At the PBEsol on rescaled r2SCAN geometries level, interstitial He in TaC (Fm-3m) (under 1 bar of He, if no compound forms) (remark: not checked against measurements) shows a log10 of the solubility in He atoms per host atom (100 °C) of -87.2, a log10 of the solubility in He atoms per host atom (400 °C) of -51.3 and a log10 of the solubility in He atoms per host atom (800 °C) of -34.6.